We ran rigid-ion Morse (force field) on cubic MgZnAl4O8 in F-43m and found that its cell volume per atom is 9.4 Å³ per atom.